* Ti2RuO6 (space group Cmmm): r²SCAN elastic shear modulus 104 GPa, Young's modulus E 270 GPa
* Y2Co3Si6 (space group P-3m1, trigonal): r²SCAN compression modulus 144 GPa
* ZnAl2 (space group P-3m1): r²SCAN magnetization M 0.00 μ_B/atom
* La2Pd3Ge5 (010) (space group Ibam, orthorhombic): r²SCAN work function 4.10 eV
* FeVO4 (space group P-43m): r2SCAN, quasi-harmonic to first order r²SCAN orientation-averaged coefficient of linear thermal expansion at 300 K -0.2 ppm/K, average linear thermal expansion coefficient from 300 to 1000 K calculated with r2SCAN 0.9 ppm/K, thermodynamic Gruneisen parameter γ_th at T = 300 K from the r2SCAN meta-GGA -0.05, r2SCAN thermal pressure coefficient at 300 K -0.12 MPa/K
* zinc dichloride (space group P42/mnm, tetragonal): HSE computed minimum direct energy gap 4.40 eV
* Sr2MgOsSi2 (space group P4/nmm, tetragonal): r²SCAN E_form -0.45 eV/atom
* HgGeSe (space group P21/m, monoclinic): r2SCAN+rVV10 crystallographic density D_x 8.02 g/cm³, energy relative to competing phases 70 meV per atom, cohesive energy per atom 2.60 eV/atom, Fermi-level density of states 0.09 per eV per atom
* La4N2S3 (space group Pnnm, orthorhombic): HSE computed bandgap 1.95 eV
* MgCdS2 (space group P4/mmm, tetragonal): r2SCAN+rVV10 magnetization M 0.00 μ_B/atom
* Rb4W4O13 (space group P4/mmm, tetragonal): r²SCAN compression modulus 130 GPa
* SrNi4B (11-22) (space group P6/mmm, hexagonal), non-spin-polarized: r²SCAN specific surface energy 1.53 J m⁻²